First-principles data

Cu3Au2Ag3Sn4 (P2/m, monoclinic); DFT-PBE; mean bond length between the Cu site and its 12 nearest neighbours: 3.045 Å
CuPdCo4Pt2 (P2/m); DFT-PBEsol; mean bond length between the Cu site and its 12 nearest neighbours: 2.593 Å
CuAuAg6In4 (Cm, monoclinic); DFT-PBEsol; mean bond length between the Cu site and its 12 nearest neighbours: 2.897 Å
Cu5Pt3Ni2 (P2/m, monoclinic); DFT (LDA); mean bond length between the Cu site and its 12 nearest neighbours: 2.579 Å
CuAl3 (C2/m); DFT-PBE; mean bond length between the Cu site and its 12 nearest neighbours: 2.762 Å